Formula & System & Theory & Remark & Result \\
\hline
low-density non-crystalline InGaZnO$_{4}$ (mass density 4.75 g/cm³) & O atom (bonded to 4 Zn; 3.56 Å from the defect) at interstitial H (charge -1; as a hydroxyl; nearest metals Zn at 2.6 Å, Zn at 2.6 Å, In at 2.7 Å, Ga at 2.8 Å and Ga at 3.1 Å) & DFT-r2SCAN & such values missed their lab check; a learned potential made the glass; metals trap two of the electrons, and in HSE06 such forms are almost never as stable as charge +1 & quadrupole coupling C_Q of ¹⁷O -1.76 MHz; field-gradient asymmetry η 0.16 \\
a-In$_{2}$O$_{3}$ & O atom (bonded to 3 In at 2.08 to 2.20 Å), sample 3, generated by quenching, no defect introduced & r2SCAN with semicore states & such values missed their lab check; a learned potential made the glass & quadrupole coupling C_Q of ¹⁷O 5.63 MHz \\
amorphous 1:2:1 indium-gallium-zinc oxide & O atom (bonded to 3 Ga; 2.66 Å from the defect) at an O vacancy (charge 0; the missing O was bonded to 3 Ga; nearest metals Ga at 1.5 Å, Ga at 1.7 Å, Ga at 2.6 Å, Ga at 3.4 Å and Zn at 3.4 Å) & LAK on r2SCAN geometries & such values missed their lab check; a learned potential made the glass & quadrupole coupling C_Q of ¹⁷O 5.93 MHz \\
amorphous In-Ga-O with In:Ga = 2:1 & O atom (bonded to 2 In and 2 Ga; to 3 In and 1 Ga without the defect; 3.49 Å from the defect) at interstitial H (charge +1; as a hydroxyl; nearest metals Ga at 2.4 Å, In at 2.4 Å, Ga at 2.6 Å, Ga at 2.6 Å and In at 2.8 Å) & LAK on r2SCAN geometries & such values missed their lab check; a learned potential made the glass; includes a lasting rearrangement of the glass & quadrupole coupling C_Q of ¹⁷O -1.71 MHz \\